Computed values

[r2SCAN] Cr5SiB2 in I4/mcm: volume = 10 Å³ per atom
[r2SCAN] Hf2CoIn in C2/m: formation energy = -0.3 eV per atom
[r2SCAN] Mn3Ga2Al in Cmmm: net magnetic moment = 0.0 μB per atom
[r2SCAN] Ra4Hf3O10 in I4/mmm, #139: shear modulus = 73 GPa, Young's modulus = 185 GPa